{"formula": "TlInPAs", "sg": "Pmm2", "xc": "r2SCAN", "cell volume per atom [Å³ per atom]": 28}
{"formula": "LuZrNO2", "sg": "Pmma", "xc": "PBEsol", "average electron effective mass [m_e]": 0.29}
{"formula": "GeSi2C2Sn", "sg": "Imm2", "case": "+0.5% uniaxial strain along [010]", "xc": "optB88-vdW", "DOS within ~0.2 eV of E_F [states/eV per atom]": 0.263}
{"formula": "In5GaN6", "sg": "Pmm2", "case": "under biaxial strain of +1.5% in the (001) plane", "xc": "GFN1-xTB (tight binding)", "strain-induced change in total energy [meV/atom]": 2.450, "⟨σ_∥⟩ (tension positive) [GPa]": 1.578}